Simulation summary

Within DFT-r2SCAN, In migration by the vacancy mechanism in HfN [Fm-3m] (on Hf's site, paired with a vacancy of Hf) (remark: not checked against measurements; activation energies built on it missed their lab check) is found to have an Em (3D) of 4.66 eV and a highest transition-state energy among the impurity hops, referenced to the ground-state impurity–vacancy complex of 1.76 eV.
diffusion of the substitutional Si–V_Al complex along the [1-10]-axis Σ3 (111) symmetric tilt grain boundary of RhAl (CsCl type) was studied in DFT-PBEsol (remark: not checked against measurements), where its migration barrier along [1-10] equals 2.12 eV, its migration barrier along [11-2] equals 2.12 eV, its migration barrier along the easiest direction, referenced to bulk equals -0.16 eV and its migration barrier in the easiest direction minus the bulk's, plus the segregation energy equals -1.54 eV.